Y4SeS2 (R-3m), (11-20) surface, 3.8 Å film | BEEF-vdW | density of electronic states g(E) within roughly 0.2 eV on either side of the Fermi level: 1.047 states/eV per atom
AlCV2(11-20) surface (R3m, No. 160), 5.8 Å thin film | DFT (r2SCAN) | density of electronic states g(E) within roughly 0.2 eV on either side of the Fermi level: 0.531 states/eV per atom